Calculated properties

| Formula | Functional | Remark | Dissociative adsorption energy E_ads,diss, referenced to the gas-phase molecule [eV] |
|---|---|---|---|
| one O2 molecule on free-standing monolayer 1H-MoS2 with a vacancy of one Mo and three of its S neighbours (cut from the upper face) | RPBE-D3(0) on r2SCAN+rVV10 geometries | r2SCAN+rVV10 missed its lab check on the few such cases measured; the defect has reconstructed, with an atom moved to another site; one such state, which may not be the lowest | -3.43 |